First-principles data

Ru2GeSi (100) surface (P21, No. 4), 4.8 Å film by PBE -> work function φ 4.53 eV
Ti2Cl3Br3, 2D form by RPBE (remark: doubtful) -> work function φ 4.97 eV
MgBC (11-20) surface (P-6m2, No. 187), 5.7 Å film by PBE+D3(BJ) -> work function φ 3.35 eV
FeSb2 (iron diantimonide), slab model of the (010) surface, about 13 Å thick, with Sn for the outermost Sb by r²SCAN (remark: doubtful) -> work function φ 4.11 eV